Calculated properties

| Crystal | Case | Functional | Remark | Shortest Si–Ni bond length [Å] | Maximum bond distance r_max(Si–Ni) [Å] | Bond distance R(Si–Si) [Å] | d(Si–Si) to the adsorbate [Å] |
|---|---|---|---|---|---|---|---|
| clean NiSi(010) (Pnma setting, b the shortest axis) | surface Si atom (bonded to 4 Ni and Si, and to Si of the adsorbate; 0.1 Å above the adsorbate-free surface's top heavy atom) beside reacted SiF4 (split into F3Si (on Si) and F (on Si)), coverage 0.89 per nm² | r2SCAN+rVV10 | the thin slab distorts; the surface is metastable, as it has a lower form; other products may be lower | 2.27 | 2.44 | 2.47 | 2.33 |